Calculated properties

- Ag diffusion in the Σ9 symmetric tilt grain boundary of fcc Au with (221) boundary plane and [1-10] tilt axis: r2SCAN (remark: this method missed its lab check) energy of Ag in the substitutional position above its ground-state configuration there 0.00 eV, excess energy of the Ag_Au–V_Au defect complex over the most favorable Ag state there 0.40 eV, E(Ag interstitial or interstitialcy) − E(most stable Ag state there) 0.79 eV